DFT results

film of F4̄3m NiMnSb(110) on Pm3̄m Po(110) by r2SCAN+rVV10 → work of separation 1.33 J/m², shortest distance across 2.61 Å, contact potential -0.05 eV
film of Cmcm VB(010) on P3̄m1 PdTe₂(0001) by r2SCAN+rVV10 → work of separation 2.93 J/m², shortest distance across 2.62 Å, contact potential -0.65 eV
film of P2₁/m HfSe₃(001) on P1̄ In₄Sn₃O₁₂(001) by r2SCAN+rVV10 → work of separation 0.37 J/m², shortest distance across 3.01 Å, interface dipole -0.52 eV
P213 PdGa(110) on P21/c La2SiO5(100) by r2SCAN+rVV10 (remark: this method failed a lab check: work of separation) → work of separation 0.92 J/m²
film of Pna2₁ ZnGeN₂(010) on F4̄3m AlP(110) by r2SCAN+rVV10 → work of separation 1.77 J/m², shortest distance across 1.76 Å, interface dipole -0.37 eV
P63/mmc Pt2B(10-10) on P-4m2 AlInP2(100) [zincblende (110)] by r2SCAN+rVV10 (remark: this method failed a lab check: work of separation) → work of separation 2.12 J/m²
film of P6₃mc ZnS(101̄0) [4H polytype] on P2/c InNbO₄(111̄) by r2SCAN+rVV10 → work of separation 0.79 J/m², shortest distance across 1.94 Å, interface dipole 0.35 eV
film of I4/mmm Sr₄As₂O(001) on Pbam Pb₃O₄(100) by r2SCAN+rVV10 → work of separation 0.90 J/m², shortest distance across 2.45 Å, interface dipole -0.96 eV
Ni(111)/MoN-terminated MoN(112̄0) interface by r2SCAN+rVV10 → work of separation 3.61 J/m², work of adhesion (at most twice the metal's surface energy) 3.61 J/m², contact angle 63 degrees, spacing 1.87 Å
Cmcm ZrGe2(021) on P213 ZrOS(110) by r2SCAN+rVV10 (remark: this method failed a lab check: work of separation) → work of separation 0.90 J/m²
film of P3₁21 Te(101̄0) on R3̄m TlSbTe₂(101̄4) by r2SCAN+rVV10 → work of separation 0.37 J/m², shortest distance across 3.36 Å, interface dipole 0.14 eV
film of Pm3̄m Ca₃SnO(110) on P6₃/mmc GaSe(0001) by r2SCAN+rVV10 → work of separation 0.47 J/m², shortest distance across 3.04 Å, interface dipole -1.58 eV
Pmn21 WTe2(001) on I-42m V3S(110) by r2SCAN+rVV10 → work of separation 1.30 J/m², shortest distance across 2.59 Å, contact potential 1.01 eV
film of R32 Ni₃Se₂(101̄1) on R3̄c Zr₃O(0001) by r2SCAN+rVV10 → work of separation 3.35 J/m², shortest distance across 2.54 Å, contact potential 0.25 eV
P-3m1 La2O3(0001) on R3m InSe(0001) by r2SCAN+rVV10 → work of separation 0.42 J/m², shortest distance across 3.37 Å, interface dipole 0.08 eV
film of F4̄3m ScNiSb(110) on P6₃/mmc ScAl₃C₃(0001) by r2SCAN+rVV10 → work of separation 2.04 J/m², shortest distance across 2.34 Å, interface dipole 2.40 eV
film of C2/m Ni₃Sn₄(100) on Cmce CoGe₂(201) by r2SCAN+rVV10 → work of separation 2.52 J/m², shortest distance across 2.26 Å, contact potential -0.62 eV
Pm-3m Ni3Si(111) on R-3m YOF(0001) by r2SCAN+rVV10 (remark: this method failed a lab check: work of separation) → work of separation 0.47 J/m²
film of R3̄m CaGa₂As₂(101̄4) on P2₁2₁2 As₂SO₆(001) by r2SCAN+rVV10 → work of separation 0.37 J/m², shortest distance across 2.44 Å, interface dipole 0.34 eV
Cccm SrGa2Te4(010) on R-3m SnSb2Te4(0001) by r2SCAN+rVV10 → work of separation 0.30 J/m², shortest distance across 3.36 Å, interface dipole -0.44 eV
Cu(111) on Bi2O3(010) (bismite structure) by r2SCAN+rVV10 (remark: this method failed a lab check: a work of adhesion's change between two substrates) → work of separation 0.73 J/m², work of adhesion (at most twice the metal's surface energy) 0.73 J/m², contact angle 127 degrees
V(110)/Ti₅Si₃(101̄0) interface by r2SCAN+rVV10 → work of separation 5.06 J/m², work of adhesion (at most twice the metal's surface energy) 5.06 J/m², contact angle 43 degrees, spacing 1.87 Å
film of P4₂/mnm MgF₂(100) on P4₂/mnm MgTa₂O₆(100) by r2SCAN+rVV10 → work of separation 2.23 J/m², shortest distance across 1.99 Å, interface dipole 0.15 eV
P-3m1 Co2AlSi2(11-20) on P63/mmc MoS2(0001) by r2SCAN+rVV10 (remark: this method failed a lab check: work of separation) → work of separation 0.82 J/m²